First-principles data

* Be8CoIrAl2 (P-4m2), at 3 GPa: r²SCAN harmonic mean of the directional hole effective masses 0.302 m0, median optical transition energy 3.040 eV
* carbon dioxide (P42/mnm), at a pressure of 2 GPa: r²SCAN+D3(BJ) (remark: doubtful: two programs disagree under rVV10) harmonic mean of the directional hole effective masses 2.389 m0
* Hg4P6N12O (I-43m): SCAN harmonic mean of the directional hole effective masses 2.400 m0
* Ca3HfGeO7 (I4mm): SCAN harmonic mean of the directional hole effective masses 1.351 m0
* ordered Ti0.5Zr0.5O2 (C2/m), [001] axis strained uniaxially by -1.5%: r²SCAN harmonic mean of the directional hole effective masses 2.981 m0, median optical transition energy 7.376 eV, strain-induced change in total energy 1.774 meV atom⁻¹, uniaxial tensile stress (negative in compression) -2.632 GPa
* LaLuAl2O6 (P4/mmm): OFR2 harmonic mean of the directional hole effective masses 0.827 m0
* CuNCO (P21/m): LDA (remark: doubtful) harmonic mean of the directional hole effective masses 1.494 m0
* BaIn2O4 (R-3m), at the lattice parameters of BaBi2O4: rev-vdW-DF2 (remark: doubtful) harmonic mean of the directional hole effective masses 2.991 m0
* Ga5AsSb4 (I-4): r²SCAN harmonic mean of the directional hole effective masses 0.068 m0, VRH shear modulus G 36.73 GPa, VRH Young's modulus 90.80 GPa, elastic stiffness coefficient c11 99.86 GPa, elastic stiffness coefficient c12 33.18 GPa
* CdCN2 (R-3m): vdW-DF-cx (remark: doubtful) harmonic mean of the directional hole effective masses 0.689 m0
* double perovskite NaLa2TaO6, +0.8% (100) biaxial strain: r²SCAN (remark: doubtful) harmonic mean of the directional hole effective masses 3.185 m0
* beta-gallium(III) selenide (Cc), +5.4% [100]/[010] shear strain: r²SCAN harmonic mean of the directional hole effective masses 0.400 m0, strain-induced change in total energy 5.910 meV atom⁻¹, shearing stress 1.385 GPa